## Si(110) with an on-top H monolayer (one per top Si) plus an additional 4.8 HF per nm², recoil ejection of SiF3 from the surface, COM kick to SiF₃ along the outward normal, E_recoil = 5.905 eV, 1 Si-Si bond to slab, group's Si at depth 1.43 Å from topmost atom, A_cell = 1.25 nm², T = 0 K, one run
r²SCAN molecular dynamics results
largest force drawing SiF₃ back toward the surface: 2.14 eV/Å
SiF₃ displacement along the outward normal at peak force: 1.07 angstrom
SiF₃ desorption angle, measured from the normal as it comes clear: 51 °
parallel kinetic energy E∥ of SiF₃ on clearing the surface: 0.34 eV
KE_rot + KE_vib of SiF₃ as it clears the surface: 0.22 eV
Ek(slab) when the SiF₃ gets clear of the surface: 0.69 eV